Computed values

r²SCAN+rVV10 run on CeTlK2S4 [P2/m] finished: maximum ρλ over the transport axes = 396 ×10⁻¹⁶ Ω m², spin polarisation of the current = -21 %
r²SCAN+rVV10 run on K3HTe [Pm-3m] finished: average volume per atom = 29.6 A^3/atom